At the r2SCAN+rVV10 level, I4/mcm W5Si3(110) on Pbam Bi2Al4O9(100), fit 2 (remark: this method failed a lab check: work of separation) shows an ideal work of separation of 2.07 J m-2.
According to HSE06+SOC, the ZnxCd1−xSe (x = 0.5)/Cd0.625Mg0.375S0.375Se0.625 heterojunction (substrate: Zn0.75Cd0.25Se(001)) has an electron barrier from Zn0.5Cd0.5Se into Cd0.625Mg0.375S0.375Se0.625 of 0.0775 eV, a hole barrier from Zn0.5Cd0.5Se into Cd0.625Mg0.375S0.375Se0.625 of 0.427 eV, a theoretical energy gap of Zn0.5Cd0.5Se of 1.73 eV and a theoretical energy gap of Cd0.625Mg0.375S0.375Se0.625 of 2.24 eV.
At the HSE06+SOC level, the Al0.0625Ga0.9375As0.1875Sb0.8125/InxGa1−xAs (x = 0.75) heterojunction (substrate: InP(001)) shows an electron barrier from Al0.0625Ga0.9375As0.1875Sb0.8125 into In0.75Ga0.25As of -0.842 eV, a hole barrier from Al0.0625Ga0.9375As0.1875Sb0.8125 into In0.75Ga0.25As of 0.597 eV, a theoretical energy gap of Al0.0625Ga0.9375As0.1875Sb0.8125 of 0.694 eV and a theoretical energy gap of In0.75Ga0.25As of 0.448 eV.
At the r2SCAN+rVV10 with HSE06 band edges level, a rhombohedral Sr3P2O8(0001)/tetragonal BiOCl(001) stack shows a hole barrier from Sr3P2O8 into BiOCl of 2.59 eV and an electron barrier from BiOCl into Sr3P2O8 of 6.76 eV.
According to r2SCAN+rVV10, a triclinic Bi4O7(010)/cubic Si(111) stack has an ideal work of separation of 2.37 J m-2, a shortest interfacial contact distance of 1.63 Å and a potential step due to the interface dipole of -1.13 eV.
At the r2SCAN+rVV10 with HSE06 band edges level, TiN(001) on TiO2(101) (anatase structure) shows a ΦBn of 0.0787 eV.
At the r2SCAN+rVV10 level, PbWO4(001) with a CuZn(110) overlayer shows an interfacial distance of 2.46 Å.
At the r2SCAN+rVV10 with HSE06 band edges level, a tetragonal AgInTe2(110)/rhombohedral KLuS2(10-11) stack shows a hole barrier from AgInTe2 into KLuS2 of 1.30 eV and an electron barrier from KLuS2 into AgInTe2 of -1.18 eV.
According to r2SCAN+rVV10 with HSE06 band edges, a rhombohedral Ba2NF(10-14)/cubic Ar(100) stack has a hole barrier from Ba2NF into Ar of 8.26 eV and an electron barrier from Ar into Ba2NF of -0.313 eV.
According to r2SCAN+rVV10, a tetragonal K2PtCl4(001)/cubic KCl(100) stack has an ideal work of separation of 0.213 J m-2, a shortest interfacial contact distance of 3.03 Å and a potential step due to the interface dipole of -1.18 eV.
According to HSE06+SOC, the GaAs1−xPx (x = 0.9375)/AlAs1−xPx (x = 0.8125) heterojunction (substrate: GaAs0.5625P0.4375(110)) has an electron barrier from GaAs0.0625P0.9375 into AlAs0.1875P0.8125 of -0.498 eV, a hole barrier from GaAs0.0625P0.9375 into AlAs0.1875P0.8125 of 0.540 eV, a theoretical energy gap of GaAs0.0625P0.9375 of 2.06 eV and a theoretical energy gap of AlAs0.1875P0.8125 of 2.10 eV.
At the r2SCAN meta-GGA level, orthorhombic Fe3In [No. 59] shows a maximum local magnetic moment of 2.85 Bohr magnetons, a saturation magnetization of 1.649 T, an absolute DOS spin polarization at EF of 39 % and an E(lowest non-FM order) − E(FM) of 32 meV per magnetic atom.
According to r2SCAN+rVV10, the ZrN(100)/monolayer ZrS3 junction (remark: the sheet didn't stay whole) has an unrelaxed W_sep of 3.05 J m-2, an interlayer distance of 2.64 Å, a contact work function of 2.22 eV and a shift of the vacuum level caused by the 2D overlayer of 2.78 eV.
According to r2SCAN+rVV10, a cubic MgO(100)/rhombohedral NaScO2(10-14) stack has an ideal work of separation of 0.573 J m-2, a shortest interfacial contact distance of 2.28 Å and a potential step due to the interface dipole of 0.129 eV.
At the r2SCAN+rVV10 level, an orthorhombic Cr3C2(001)/monoclinic Ca3V2O8(100) stack shows a shortest interfacial contact distance of 1.94 Å and a potential step due to the interface dipole of 1.49 eV.
According to r2SCAN+rVV10, a cubic Fe3Si(111)/InSe(0001) [P6_3/mmc] stack has a shortest interfacial contact distance of 2.37 Å and a potential step due to the interface dipole of -1.19 eV.